Calculated properties

- LiBi3S5 (P-1, #2): r²SCAN+rVV10 bulk modulus K 36 GPa